{"compound": "NbV2Si", "space_group": "Ama2, orthorhombic", "method": "PBEsol", "bulk modulus K [GPa]": 200}